trigonal MgCdZn₂O₄ (magnesium cadmium zinc oxide) (space group #156); MACE-MPA-0 (machine-learned potential); lowest q = 0 optical phonon frequency ν_opt (minus sign if imaginary): 49.18 cm^-1
tetragonal ordered Zr₀.₂Ti₀.₈N (space group #139); DFT-LDA; lowest q = 0 optical phonon frequency ν_opt (minus sign if imaginary): 140.9 cm^-1
tetragonal ordered Sc₀.₆In₀.₄N (space group #139); SevenNet-l3i5 (machine-learned potential); lowest q = 0 optical phonon frequency ν_opt (minus sign if imaginary): 104.0 cm^-1
Ru2CoCu (space group Pmmm); SevenNet-l3i5 (machine-learned potential); lowest q = 0 optical phonon frequency ν_opt (minus sign if imaginary): 30.29 cm^-1